Calculated properties

[r2SCAN + spin-orbit coupling] BaBiVO5 in P-1, electrons: Seebeck coefficient (1e+18 cm⁻³ doping, 600 K) = -746 uV/K, Seebeck coefficient (1e+19 cm⁻³ doping, 600 K) = -548 uV/K, Seebeck coefficient (1e+20 cm⁻³ doping, 600 K) = -350 uV/K, Seebeck coefficient (1e+21 cm⁻³ doping, 600 K) = -152 uV/K
[r2SCAN+rVV10] RbFeSe2 in C2/c: average self-force constant of Rb = 26 N/m, average self-force constant of Fe = 173 N/m, average self-force constant of Se = 107 N/m
[r2SCAN+rVV10] Nb3TeI7 in P3m1, #156 (remark: without LO-TO splitting): highest Γ-point phonon frequency = 273 cm^-1
[DFT (r2SCAN)] Ba3ScIrO6 (barium scandium iridium oxide) in R-3c, #167: low-frequency dielectric constant = 15.2
[r2SCAN + spin-orbit coupling] Al2GeTe in I-42d, #122: 600 K intrinsic carrier concentration = 4.1e+14 cm^-3, 900 K intrinsic carrier concentration = 4.7e+16 cm^-3
[DFT (r2SCAN)] BaCrS2 (barium chromium sulfide) in P4/nmm, #129, 300 K: κ_ph ∥ a = 3.6 W/m-K, lattice thermal conductivity κ_l in the b direction = 3.6 W/m-K, lattice thermal conductivity κ_l in the c direction = 2.4 W/m-K
[r2SCAN+rVV10] HfSnS3 (hafnium tin sulfide) in Pnma, #62, 300 K: cutoff frequency for 50% of the phonon heat transport in 100 nm grains = 60 cm^-1, cutoff frequency for 90% of the phonon heat transport in 100 nm grains = 123 cm^-1
[DFT (r2SCAN)] hcp Zr, 300 K: 50% thermal conductivity accumulation frequency = 110 cm^-1, 90% thermal conductivity accumulation frequency = 148 cm^-1